crystal & symmetry & functional & result \\
\hline
Ni2Ir & C2/m & r2SCAN+SOC & m$_{orb}$(Ir) for M ∥ [0.45 0 1] 0.075 μB; m$_{orb}$(Ir) for M ∥ [−0.26 0 1] 0.097 μB \\
Fe$_3$NiPt$_{12}$ & P4/mmm & r2SCAN+SOC & Ni orbital moment for magnetization along the c axis 0.051 μB; orbital magnetic moment of nickel with spins along the a axis 0.019 μB \\
Mg$_2$CrPd$_9$ & P4/mmm & r2SCAN+SOC & Cr orbital moment for magnetization along the c axis 0.007 μB; orbital magnetic moment of chromium with spins along the a axis 0.011 μB \\
CrAl & P4/nmm & r2SCAN+SOC & Cr orbital moment for magnetization along the c axis -0.005 μB; orbital magnetic moment of chromium with spins along the a axis -0.003 μB \\
CoS (cobalt(II) sulfide) & P4/nmm & r2SCAN+SOC & Co orbital moment for magnetization along the c axis -0.006 μB; orbital magnetic moment of cobalt with spins along the a axis 0.002 μB \\
Fe$_2$CoSi & Immm & r2SCAN+SOC & Fe orbital moment for magnetization along the c axis 0.050 μB; Fe orbital magnetic moment (spin quantization axis along b) 0.046 μB \\
TiTaMoCo & P4mm & r2SCAN+SOC & Ti orbital moment for magnetization along the c axis 0.006 μB; Ta orbital moment for magnetization along the c axis 0.015 μB; orbital magnetic moment of titanium with spins along the a axis -0.011 μB; orbital magnetic moment of tantalum with spins along the a axis 0.003 μB \\
MgVP$_2$O$_7$ & P-1 & r2SCAN+SOC & m$_{orb}$(V) for M ∥ [0.20 1 −0.75] -0.030 μB; m$_{orb}$(V) for M ∥ [1 0.12 0.55] -0.029 μB \\
CrRhSe$_4$ & C2/m & r2SCAN+SOC & m$_{orb}$(Cr) for M ∥ [−0.30 0 1] -0.014 μB; m$_{orb}$(Rh) for M ∥ [−0.30 0 1] 0.001 μB; Cr orbital magnetic moment (spin quantization axis along b) -0.016 μB; Rh orbital magnetic moment (spin quantization axis along b) 0.002 μB \\
MoPt$_6$Ga & P4/mmm & r2SCAN+SOC & Mo orbital moment for magnetization along the c axis 0.015 μB; orbital magnetic moment of molybdenum with spins along [110] 0.029 μB \\
Ni2Pd3Pt2 & C2/m & r2SCAN+SOC & m$_{orb}$(Ni) for M ∥ [0.10 0 1] 0.041 μB; m$_{orb}$(Pt) for M ∥ [0.10 0 1] 0.136 μB; Ni orbital magnetic moment (spin quantization axis along b) 0.041 μB \\
MnPdPtGa & I-4m2 & r2SCAN+SOC & Mn orbital moment for magnetization along the c axis 0.017 μB; orbital magnetic moment of manganese with spins along the a axis 0.026 μB \\
GdVO4 & I41/amd & r2SCAN+SOC & Gd orbital moment for magnetization along the c axis 0.014 μB; orbital magnetic moment of gadolinium with spins along the a axis 0.014 μB \\
Mn3Pt12Sn & P4/mmm & r2SCAN+SOC & Sn orbital moment for magnetization along the c axis -0.003 μB; orbital magnetic moment of tin with spins along the a axis 0.000 μB \\
Ni$_3$Ir & Pnma & r2SCAN+SOC & Ir orbital magnetic moment (spin quantization axis along b) 0.036 μB; Ir orbital moment for magnetization along the c axis 0.078 μB \\
YCoB$_2$ & Pnma & r2SCAN+SOC & Co orbital moment for magnetization along the c axis 0.029 μB \\
Rb$_3$Tl$_3$CrCl$_8$ & C2/m & r2SCAN+SOC & Cr orbital moment for magnetization along the c axis -0.009 μB \\
FeCo$_5$ & P-3m1 & r2SCAN+SOC & Fe orbital moment for magnetization along the c axis 0.052 μB; orbital magnetic moment of iron with spins along the a axis 0.052 μB \\
AuCrSnSe3 & Cmcm & r2SCAN+SOC & Cr orbital moment for magnetization along the c axis 0.004 μB \\
Ru$_2$MnAl & Fm-3m & r2SCAN+SOC & orbital magnetic moment of ruthenium with spins along [1 1 −1] 0.013 μB; orbital magnetic moment of manganese with spins along [1 1 −1] 0.023 μB; orbital magnetic moment of manganese with spins along [1 −1 0] 0.026 μB \\
Na$_2$Cr$_2$TiS$_6$ & C2/m & r2SCAN+SOC & m$_{orb}$(Cr) for M ∥ [1 0 0.27] -0.016 μB; m$_{orb}$(Cr) for M ∥ [−0.03 0 1] -0.015 μB \\
L10 CoPd & - & r2SCAN+SOC & Pd orbital moment for magnetization along the c axis 0.037 μB; orbital magnetic moment of palladium with spins along the a axis 0.031 μB \\
NbCoIrZn & F-43m & r2SCAN+SOC & Co orbital magnetic moment (spin quantization axis along b) 0.045 μB; Ir orbital magnetic moment (spin quantization axis along b) 0.030 μB; orbital magnetic moment of cobalt with spins along the a axis 0.040 μB; orbital magnetic moment of iridium with spins along the a axis 0.015 μB \\
NiPt$_4$Al & Cmmm & r2SCAN+SOC & orbital magnetic moment of nickel with spins along the a axis -0.010 μB; Ni orbital moment for magnetization along the c axis -0.023 μB \\